{"compound": "Cs3CuI2Te2Zn", "space_group": "I-4m2", "system": "(105) face", "method": "DFT-r2SCAN", "surface energy [J/m²]": 0.18}
{"compound": "CHfNNb", "space_group": "P4/mmm", "method": "DFT-r2SCAN", "density [g/cm³]": 10.72, "cohesive energy [eV/atom]": 7.47, "states at Fermi level [per eV per atom]": 0.347}